Q: What does r²SCAN on r²SCAN+rVV10 geometries give for a surface Hf atom (bonded to 5 O; 0.8 Å below the surface's top heavy atom) of clean amorphous HfO<sub>2</sub> (remark: one small patch, and a learned potential made the glass)?
A: The Bader charge of Hf (ground state) is 2.58 e and the Bader charge of Hf (with the core hole, counting its charge) is 2.73 e.

Task: estimate the PBEsol ΔSCF on r²SCAN geometries result for interstitial H in diamond cubic silicon in Fd-3m (charge -1, atom: Si with 1 H at 1.68 Å and 4 Si at 2.34 to 2.53 Å, 1.7 Å from the defect) (remark: such values missed their lab check; one k-point can split like atoms by about 0.3 eV; the frozen core may make Si's shifts 10 to 20% too large).
Answer: core-level Si 2p binding-energy shift (relative to the perfect crystal) -0.41 eV